[scalar-relativistic r2SCAN] an isolated pair of neutral Rb and Te atoms, lowest electronic state found, classical scattering by the repulsive part of the potential, by centre-of-mass energy (remark: not checked against measurements): MTCS at 100 eV = 5.64 Å², MTCS at 300 eV = 3.42 Å², MTCS at 1000 eV = 1.85 Å², MTCS at 3000 eV = 0.972 Å²
[r2SCAN with semicore states] amorphous mixed oxide of indium, gallium and zinc in the atomic proportions 2:1:3, O atom (bonded to 1 In and 2 Zn at 1.84 to 2.09 Å), quenched structure 2, no defects (remark: such values missed their lab check; a learned potential made the glass): ¹⁷O quadrupole coupling constant (C_Q) = 5.56 MHz
[rev-vdW-DF2] bare wurtzite ZnO(10-10), ordered monolayer of the thiol C18H38S (R-SH → RS* + H*, R = octadecyl, H* on a surface anion) (remark: not checked against measurements; a small difference, which magnifies errors): ΔE_rxn per additional molecule for a coverage change from 2.98 to 3.98 nm⁻² (exothermic if negative) = -3.2 eV, ΔE_rxn per additional molecule for a coverage change from 3.98 to 4.47 nm⁻² (exothermic if negative) = -2.2 eV
[HSE06] zinc-blende SiGe [F-43m, No. 216], (P_Si–V_Si) defect complex, an ordered alloy, charge 0, spin 1/2, about C1 symmetry, nucleus: Ge with 3 Si at 2.42 to 2.50 Å, 3.64 Å from the atom with the most spin (remark: the ground state is unsure; the isotropic part lacks core polarization): isotropic ⁷³Ge hyperfine constant = -34.5 MHz, ⁷³Ge axial hyperfine parameter b (defined by A∥ = a + 2b) = -2.72 MHz